| Formula | Case | Theory | Ionization potential (IP) [eV] |
|---|---|---|---|
| spurrite Ca5Si2O8(CO3) | (100) face, terminated by O over C, from the bulk band edges | r²SCAN | 6.65 |